Simulation summary

r²SCAN+rVV10 predicts that Ca2Bi2P3O12Cl (P1, No. 1) has a volume of 14.4 Å³ per atom.